Calculated properties

Calculations on NaCdSb [No. 62] with r²SCAN+rVV10 yield a nearest-neighbour Cd–Sb distance of 2.88 angstrom and a nearest-neighbour Na–Sb distance of 3.19 angstrom.